First-principles data

N dangling-bond site backed by two Si with H added, close to the Si$_{3}$N$_{4}$/polar-Al$_{0.25}$Ga$_{0.75}$N interfaces, within amorphous Si$_{3}$N$_{4}$, 2.8 Å from interface 1 (Al$_{0.25}$Ga$_{0.75}$N (0001), metal face, against Si$_{3}$N$_{4}$)
functional: DFT-HSE06
remark: one site in one model
M$_{tot}$ (spin) for charge state +1: 1 Bohr magnetons
largest local magnetic moment by Hirshfeld analysis, on N, charge state +1: 0.61 Bohr magnetons

bare anatase TiO2(101), surface O atom (bonded to 2 Ti, and to Ga of the adsorbate; level with the adsorbate-free surface's top heavy atom) beside intact adsorbed GaEt3, coverage 0.86 per nm²
functional: HSE06 ΔSCF on r²SCAN+rVV10 geometries
remark: its lab check passed, but had no case like this
O 1s binding energy (referenced to the vacuum level of the adsorbate-free surface, calibrated to one measured line): 535.75 eV
O 1s core-level shift with respect to the substrate line: 0.11 eV

monoclinic HfO$_{2}$(-111) ALD starting surface with 2.3 terminal hydroxyls and 2.3 bridging hydroxyls (OH) per nm², reaction O-H* + Mn(EtCp)2 → O-Mn(EtCp)* + EtCpH (first ligand exchange), surface supercell of 1.31 nm²
functional: rev-vdW-DF2//r²SCAN+rVV10
remark: r2SCAN+rVV10 missed its lab check on barriers; a lower path may exist; crowded by its periodic images; the gas's spin state is unsure
E$_{TS}$ − E(separated reactants): -0.71 eV

single W atom adsorbed on the Ti(0001) surface at a biaxial tensile strain of 1.5%
functional: transition-state theory on PBEsol
remark: not checked against measurements; functionals disagree on its spin; the prefactor is assumed, and may be tenfold off
k$_{ex}$ per path, adatom ↔ surface atom (T = 25 °C): 4.5e+06 s⁻¹
k$_{ex}$ per path, adatom ↔ surface atom (T = 100 °C): 9.7e+07 s⁻¹
k$_{ex}$ per path, adatom ↔ surface atom (T = 250 °C): 3.5e+09 s⁻¹
k$_{ex}$ per path, adatom ↔ surface atom (T = 400 °C): 2.7e+10 s⁻¹